DFT results

With r2SCAN meta-GGA, we obtain for Ag5Zn2Ga2 (P-1) a shortest Zn–Zn bond length of 2.74 Å, a shortest Ag–Ga distance of 2.75 Å and a shortest Ag–Zn distance of 2.75 Å.
Calculations on BaMg4Al (Pmma) with r2SCAN meta-GGA yield a shortest Mg–Al distance of 2.75 Å and a shortest Ba–Al distance of 3.43 Å.